Calculated properties

Q: What does DFT-HSE06 give for Fe_{In} in bixbyite In₂O₃ (charge +2, spin 3/2, on the In site with 6 O at a mean 2.18 Å, about S6 symmetry, nucleus: In with 6 O at 2.11 to 2.25 Å, 3.84 Å from the atom with the most spin, mean of 6 alike) (remark: the isotropic part lacks core polarization)?
A: The isotropic part of the ¹¹⁵In hyperfine interaction is 17.6 MHz and the axial component of the ¹¹⁵In hyperfine tensor, (A∥ − a_iso)/2 is 0.40 MHz.